Computed values

[r2SCAN+rVV10] isolated W atom adsorbed on Ru(0001) covered by two pseudomorphic Pd overlayers (remark: the added element's arrangement is assumed): shortest distance to an Pd atom at the most stable adsorption site = 2.29 Å, height above the topmost atom of the clean surface at the most stable adsorption site = 1.53 Å, Bader charge at the most stable site = 0.92 e, adatom local spin magnetic moment, magnitude, by Hirshfeld analysis at the energetically most favourable site = 0.85 μ_B